{"formula": "a-In–Ga–Zn–O with cation ratio In:Ga:Zn = 5:1:3", "case": "Ga atom (bonded to 4 O; 2.62 Å from the defect) at interstitial H (charge -1; as a hydroxyl; nearest metals Zn at 2.6 Å, In at 2.6 Å, Ga at 2.6 Å, Zn at 2.6 Å and Ga at 2.7 Å)", "xc": "DFT (r2SCAN)", "remark": "such values missed their lab check; a learned potential made the glass; it may ionize in a larger cell; metals trap two of the electrons, and in HSE06 such forms are almost never as stable as charge +1; includes a lasting rearrangement of the glass", "⁷¹Ga NMR quadrupolar coupling parameter C_Q [MHz]": 10.1, "EFG tensor asymmetry": 0.06}
{"formula": "fluorinated β-Ga2O3(010) with 11.6 F/nm²", "case": "ligand transfer F* + AlCl(CH3)2 → Cl* + AlF(CH3)2, which hands Cl to a top Ga atom (originally bonded to 3 F and 2 O), periodic surface cell, 1.37 nm² in area", "xc": "RPBE//r²SCAN+rVV10", "remark": "r2SCAN+rVV10 missed its lab check on barriers; a higher saddle may lie on the way; a lower path may exist; a more strongly bound state lies off this path; the ligand ends on another atom; the surface is metastable, as it has a lower form", "overall barrier including desorption (largest rise from any state to a later one) [eV]": 0.41}
{"formula": "amorphous HfO2 with a surface fluorine density of 6.7 nm⁻²", "case": "surface Hf atom (bonded to 4 O and 2 F, and to N of the adsorbate; 3.3 Å below the adsorbate-free surface's top heavy atom) beside intact adsorbed N2H4, coverage 0.84 × 10¹⁴ cm⁻²", "xc": "PBEsol ΔSCF on r²SCAN+rVV10 geometries", "remark": "its lab check passed, but had no case like this; one small patch, and a learned potential made the glass; the surface is metastable, as it has a lower form; a bond of the surface opens; less sure for a transition metal in a compound", "Hf 4f7/2 binding energy shift relative to the substrate peak [eV]": 0.68}
{"formula": "bare Si(111)-(2×2) with adatoms and rest atoms", "case": "etch step SF6(g) → 2 F (each on 1 Si) + SF4 (near the surface, with no covalent bond to it), with the surface's Si-Si parted (SF6 breaking its S-F bond), periodic surface cell, 1.54 nm² in area", "xc": "rev-vdW-DF2//r²SCAN+rVV10", "remark": "not checked against measurements", "energy barrier from the adsorbed state [eV]": 0.18, "transition-state energy relative to the separated reactants [eV]": -0.06, "backward reaction barrier [eV]": 4.41, "Ea,overall (largest rise from any state to a later one) [eV]": 0.18}
{"formula": "a-In–Ga–Zn–O with cation ratio In:Ga:Zn = 1:2:1", "case": "Ga atom (bonded to 4 O at 1.82 to 1.87 Å), quenched, defect-free, sample ID 5", "xc": "DFT (r2SCAN)", "remark": "such values missed their lab check; a learned potential made the glass", "⁷¹Ga NMR quadrupolar coupling parameter C_Q [MHz]": 17.0, "EFG tensor asymmetry": 0.34}
{"formula": "ZB gallium monoarsenide", "case": "Mn_Ga defect, charge -1, spin 5/2, about Td symmetry, nucleus: As with 4 Ga at 2.44 to 2.45 Å, 6.2 Å from the atom with the most spin, mean of 12 alike", "xc": "PBEsol on HSE06 geometries", "remark": "the isotropic part lacks core polarization; in a test radical the isotropic part was over 25% off the all-electron value", "isotropic part of the ⁷⁵As hyperfine interaction [MHz]": 5.93, "axial component T of the As-75 hyperfine tensor (A∥ = a_iso + 2T) [MHz]": 0.66}
{"formula": "CoSi2(111) with an Si-Co-Si surface trilayer, originally bare, with an adsorbed I density of 0.9 atoms nm⁻²", "case": "reaction I(g) → I(surface), periodic surface cell, 1.10 nm² in area", "xc": "rev-vdW-DF2//r²SCAN+rVV10", "remark": "not checked against measurements", "mean ΔE_rxn from zero up to this coverage [eV]": -2.57}
{"formula": "unsupported (011) nanosheet comprising 8 cationic layers of orthorhombic Pca21-Hf0.5Zr0.5O2", "case": "c is the polar axis, cation planes alternate between Hf and Zr, top and bottom surfaces each carry 3 excess O as peroxide per cell (37 Å²)", "xc": "r²SCAN+rVV10", "remark": "the same calculation in HSE06 missed its lab check; the k-mesh can miss a band edge", "ionisation potential from the bulk valence band maximum at the positively polarised face [eV]": 7.78, "ionization energy (IE) from the bulk VBM at the face with negative polarization charge [eV]": 8.95}
{"formula": "single-layer HfOCl2 with the NbOI2-type structure", "case": "structural relaxation initialized in a polar state", "xc": "DFT (LDA)", "remark": "not checked against measurements; it has no polar well", "repeat distance along the metal-oxygen chains [Å]": 3.915, "lattice constant along the halogen-bridged axis [Å]": 7.282, "distance between the top and bottom atomic planes [Å]": 3.45, "ΔdM–M, long minus short metal–metal distance across the halogen bridges [Å]": 0.000}
{"formula": "wurtzite aluminium nitride", "case": "H_i-O_N associate, net magnetization 0 μB (q = +2), 1 μB (q = +1), metastable geometry for q = +2", "xc": "DFT (r2SCAN)", "remark": "one charge is never the lowest (negative U); the pair isn't bound at some charges; one vibration describes it poorly; from an extrapolated curve; such values missed their lab check", "Huang–Rhys factor in charge state +1, starting from the geometry of charge state +2": 39}
{"formula": "clean, distorted cubic TaN(100) surface", "case": "surface Ta atom (bonded to 5 N, and to C of the adsorbate; 0.6 Å below the adsorbate-free surface's top heavy atom; one of 3 alike) beside intact adsorbed hexafluorobutadiene, coverage 0.65 × 10¹⁴ cm⁻²", "xc": "r²SCAN on r²SCAN+rVV10 geometries", "remark": "the thin slab distorts; the surface is metastable, as it has a lower form; at best metastable, as a reacted form is lower", "net Bader charge of the tantalum atom in the ground state [e]": 1.91, "net Bader charge of the core-ionized tantalum atom, core-hole charge included [e]": 1.40, "CLS_max − CLS_min for Ta 4f7/2 over like atoms (initial state) [eV]": 0.21}
{"formula": "clean Cu(111)", "case": "N atom (bonded to C and W, and to Cu of the surface) of intact adsorbed W(NtBu)2(NMe2)2, coverage 0.67 × 10¹⁴ cm⁻²", "xc": "PBEsol ΔSCF on r²SCAN+rVV10 geometries", "remark": "its lab check passed, but had no case like this", "N 1s BE (vs. EF, one-point calibration to experiment) [eV]": 397.76}
{"formula": "α-quartz SiO2(10-10) with 7.6 vicinal silanols per nm², after replacing 0.8 OH per nm² by F", "case": "periodic surface cell, 1.31 nm² in area", "xc": "rev-vdW-DF2//r²SCAN+rVV10", "ΔV_vac relative to the unmodified surface, referenced to the bulk-like potential in the slab interior [eV]": 0.09}
{"formula": "pristine Ru(0001) after an uptake of 7.9 Cl atoms nm⁻²", "case": "recoil ejection of RuCl from the surface, kick along the outward normal to the group fragment of 1 Ru and 1 Cl as a whole with ligands that it shared with its neighbours, which has 9 Ru-Ru, 2 Ru-Cl and 2 Cl-Ru bonds to the surface and whose Ru lies 2.09 Å below the highest atom, 0.76 nm² cell at 0 K", "xc": "r²SCAN+rVV10 on r²SCAN geometries", "remark": "the same calculation in r2SCAN missed its lab check on differences between elements' cohesive energies", "frozen-atom removal energy (to take neutral fragment of 1 Ru and 1 Cl far away with every atom frozen) [eV]": 8.71}
{"formula": "bare β-Si3N4(0001)", "case": "Al atom (bonded to 3 N of the surface) of reacted AlEt3 (split into Al (on N) and 3 × C2H5 (on Si)), coverage 0.67 per nm²", "xc": "HSE06 ΔSCF on r²SCAN+rVV10 geometries", "remark": "not checked against measurements; the surface is metastable, as it has a lower form; other products may be lower", "ΔBE(Al 2p3/2) relative to Al bound to 3 C in TEAl vapor [eV]": 1.38}
{"formula": "Zn7MgSe8", "sg": "#216", "case": "Y_Zn defect, ordered compound, not a random alloy, Wyckoff site 4b, 4 × Se at d_avg = 2.47 Å", "xc": "DFT (r2SCAN)", "Bader charge of the Y atom in charge state +1 [e]": 1.94}
{"formula": "amorphous gallium-zinc oxide (1:2 Ga:Zn)", "case": "Ga atom (with a share of the trapped electrons; neighbours O at 1.89, 1.89 and 2.06 Å; nearest metal Zn at 2.52 Å; 1.95 Å from the defect) at an O vacancy (charge 0; the missing O was bonded to 2 Ga and 1 Zn; nearest metals Zn at 1.5 Å, Ga at 1.9 Å, Ga at 2.4 Å, Zn at 3.2 Å and Zn at 3.4 Å)", "xc": "r²SCAN ΔSCF", "remark": "not checked against measurements; a learned potential made the glass", "ΔEB(Ga 2p) with respect to the pristine-film Ga average [eV]": -0.51}
{"formula": "monoclinic zirconium(IV) oxide", "case": "V_O-Ta_Zr associate, charge 0, spin 1/2, on the O site with 4 Zr at a mean 2.21 Å, about C1 symmetry, nucleus: Zr with 7 O at 2.04 to 2.27 Å, 3.58 Å from the atom with the most spin", "xc": "PBEsol on HSE06 geometries", "remark": "hardly checked against measurements for such a metal; the isotropic part lacks core polarization", "⁹¹Zr dipolar hyperfine term T (A∥ = a_iso + 2T) [MHz]": 0.44}
{"formula": "SiH(NMe2)3 adsorbed on bare InP(110)", "case": "0.68 intact molecules per nm²", "xc": "r²SCAN+rVV10", "remark": "this method missed its lab check", "E_slab+ads − E_slab − E_ads,free [eV]": -1.13}
{"formula": "amorphous InGaZnO4 (cooled at 3 K/ps)", "case": "Zn atom (neighbours O at 1.97, 1.99 and 2.02 Å; H at 1.66 Å; nearest metal Zn at 3.02 Å; 1.66 Å from the defect) at an O vacancy holding one H (charge -1; as H on metal; the missing O was bonded to 2 In and 2 Zn; nearest metals In at 1.7 Å, Zn at 1.9 Å, In at 2.1 Å, Zn at 2.4 Å and Ga at 3.4 Å)", "xc": "LAK ΔSCF on r²SCAN geometries", "remark": "not checked against measurements; a learned potential made the glass; it may ionize in a larger cell; metals trap two of the electrons, and in HSE06 such forms are almost never as stable as charge +1; without the cell's charged background, about 0.2 eV higher per unit of positive charge", "ΔEB(Zn 2p) with respect to the pristine-film Zn average [eV]": 0.06}
{"formula": "Ir(MeCp) adsorbed on Ir(111) precovered with 3.7 N per nm²", "case": "slab area 1.61 × 10⁻¹⁴ cm² per cell", "xc": "r²SCAN+rVV10//rev-vdW-DF2", "remark": "the same calculation in rev-vdW-DF2 missed its lab check on clean surfaces", "E_form (ref. Ir(s), CH4(g), H2(g)) [eV]": 5.85}
{"formula": "GeSi3", "sg": "P-4m2", "case": "Ce on Ge's site, an ordered alloy, with the pure elements as reservoirs", "xc": "r²SCAN with HSE06 band edges", "remark": "not converged with the cell's size; not checked against measurements", "formation energy (EF = Eg/2) [eV]": 2.45, "stable charge state q at midgap EF [e]": 1}
{"formula": "Al2Ti", "sg": "Cmmm", "case": "interstitial C next to a vacancy of Ti, with the a axis shorter than b", "xc": "DFT (r2SCAN)", "point-defect relaxation volume from a 216-site supercell calculation [Å³]": 2.4, "nearest defect atom–Al distance [Å]": 2.01, "C defect to vacant-site-center distance [Å]": 2.13, "Bader charge of the C defect atom [e]": -2.75}
{"formula": "Al,Ta-codoped polar orthorhombic HfO2 (Pca2₁) with 6.25% Al and 6.25% Ta on the cation sites", "case": "(001) layer under equibiaxial strain of 0%, one Hf28Al2Ta2O64 special quasi-random cell, domain-wall-free polarization reversal through the tetragonal phase", "xc": "r²SCAN+rVV10", "remark": "the tetragonal structure is distorted", "average anion displacement during polarization switching, measured against the cations [Å]": 0.513, "path-averaged Z* per anion [e]": -1.95}
{"formula": "unsupported (100) nanosheet comprising 6 cationic layers of orthorhombic Pca21-HfO2", "case": "1 Ba_Hf (2nd cation layer) + 1 V_O per 1×2 cell, cell area 51 Å², clean slab, polar axis ∥ [001]", "xc": "r²SCAN+rVV10", "remark": "this method missed its lab check; includes a lasting rearrangement of the host", "segregation energy of barium relative to its mid-film position, negative means favorable [eV per Ba]": -0.723}
{"formula": "unsupported (001) nanosheet comprising 6 cationic layers of orthorhombic Pca21-Hf0.5Zr0.5O2", "case": "polar axis c, Hf and Zr in alternate planes, 1×2 cell, with 2 × (OH⁻ added on the positive face and H⁺ added on the negative face), doped with 1 Ce for Hf per 53 Å² cell, dopants in the outermost cation layer at the polarization's negative face", "xc": "LDA on r²SCAN+rVV10 geometries", "remark": "the same calculation in r2SCAN+rVV10 missed its lab check", "Ce segregation energy from the middle of the slab, negative values favourable [eV per Ce]": -0.976}
{"formula": "a-In–Ga–Zn–O with cation ratio In:Ga:Zn = 2:1:3", "case": "Zn atom (bonded to 4 O at 1.92 to 2.04 Å), quenched, defect-free, sample ID 6", "xc": "HSE06 on r²SCAN geometries", "remark": "such values missed their lab check; a learned potential made the glass", "⁶⁷Zn quadrupolar coupling constant C_Q [MHz]": -17.6}
{"formula": "SiOCN (amorphous, 11 at% H, model formula Si40O40N18C10H14)", "case": "reaction Si-O + H2S → Si-SH + H-O of one molecule with one Si-O bond, one typical bond, r = 1.62 Å, θ(Si–O–Si) = 120°, nearest neighbors of attacked Si: 3 O and 1 N, of leaving O: 2 Si", "xc": "r²SCAN+rVV10", "remark": "the glass is a bond-switching model", "zero-point energy correction to the pre-reaction complex energy (relative to the free gas and the empty glass) [eV]": 0.06}
{"formula": "In on Hf's site near the interface of amorphous HfO2 on amorphous In2O3", "case": "1.3 Å into the amorphous HfO2 from interface 1, at a site bonded to 6 O", "xc": "DFT (r2SCAN)", "remark": "one site in one model; involves a charge at which the stack's own anions bond to each other; not converged with the cell's size; the same calculation in HSE06 missed its lab check", "defect effective U parameter centered on charge state 0 [eV]": -0.58}
{"formula": "α-aluminum(III) oxide", "sg": "#167", "case": "Zr_Al-Ga_Al associate, charge -1, atom: O with 2 Al at 1.77 Å and 1 Zr at 2.05 Å, 2.1 Å from the defect", "xc": "r²SCAN ΔSCF", "remark": "such values missed their lab check", "ΔEB(O 1s) relative to the perfect crystal [eV]": -1.67, "initial-state component of the oxygen 1s XPS chemical shift, referenced to the defect-free host [eV]": -1.31, "ΔEB(O 1s) due to final-state effects (vs. the pristine host) [eV]": -0.36}
{"formula": "c-diindium trioxide", "case": "Ru_In defect, charge +1, spin 1, on the In site with 6 O at a mean 2.18 Å, about Ci symmetry, nucleus: In with 6 O at 2.13 to 2.25 Å, 3.35 Å from the atom with the most spin, mean of 2 alike", "xc": "hybrid DFT (HSE06)", "remark": "the isotropic part lacks core polarization", "smallest-magnitude principal value of the ¹¹⁵In hyperfine tensor [MHz]": -3.64, "¹¹⁵In A-tensor principal component (middle in magnitude) [MHz]": -5.08, "largest-magnitude principal component of the indium-115 hyperfine interaction [MHz]": -5.38}
{"formula": "amorphous indium-gallium oxide (1:2 In:Ga)", "case": "O atom (bonded to 3 Ga; 3.15 Å from the defect) at an O vacancy (charge 0; the missing O was bonded to 2 In and 1 Ga; nearest metals In at 1.8 Å, Ga at 1.8 Å, In at 2.5 Å, Ga at 3.6 Å and Ga at 3.6 Å)", "xc": "HSE06 on r²SCAN geometries", "remark": "such values missed their lab check; a learned potential made the glass", "nuclear quadrupole coupling constant C_Q of ¹⁷O [MHz]": 5.02}